First-principles data

formula	space group	functional	remark	magnetization M [μB/atom]
Sr₃NiO₄	No. 221	TASK	not the ground state	0.25